Simulation summary

| crystal | symmetry | theory | remark | net magnetization [μB per atom] |
|---|---|---|---|---|
| ScRh6As4 | P-6m2 | r²SCAN | - | 0.0 |
| TaTe₂ | R3m | rev-vdW-DF2 | - | 0.0 |
| Li₄Ag₂Ga | C2 | r2SCAN+rVV10 | - | 0.0 |
| Mn₃N₂ | R3̄c | r²SCAN | - | 0.0 |
| Ba2TbO3I | P4/nmm | r2SCAN+rVV10 | 4f moments left out | 0.0 |
| AcI₃ | I4/m | r²SCAN | - | 0.0 |
| Mn3PtN | P4/nmm | r2SCAN+rVV10 | - | 0.0 |
| RbGe2Br3Cl2 | Ama2 | r2SCAN+rVV10 | - | 0.0 |
| Nb5Pd4P4 | I4/m | GGA-PBE | - | 0.0 |
| DyPdGe₂ | Immm | GGA-PBE | 4f moments left out | 0.0 |
| K₃AlZrBr₁₀ | P1 | r²SCAN | - | 0.0 |
| Ga₄B₉N₉S₄ | P3m1 | r2SCAN+rVV10 | - | 0.0 |
| RbAgPdF₆ | F4̄3m | r2SCAN+rVV10 | - | 0.0 |
| LiAu₂Sn | P6₃/mmc | r²SCAN | - | 0.0 |
| PbZrO₃ | Pnma | r²SCAN | - | 0.0 |
| KSr2I4Br | I4/mcm | r2SCAN+rVV10 | - | 0.0 |
| SCl₆ | R3m | rev-vdW-DF2 | - | 0.0 |
| UNi₄Al | Cmmm | r²SCAN | - | 0.0 |
| SrMnCr₂S₆ | C2/m | GGA-PBE | - | 0.0 |
| PdPtBr₄ | P1̄ | r²SCAN | - | 0.0 |
| Na₂Ga₂As₂O | R3m | r²SCAN | - | 0.0 |
| CrV3O6 | Ia-3 | r²SCAN | - | 0.0 |
| LuIr₂Be₃ | P6/mmm | r²SCAN | - | 0.1 |
| ordered In₀.₅Al₀.₅P | Pmc2₁ | r2SCANh | - | 0.0 |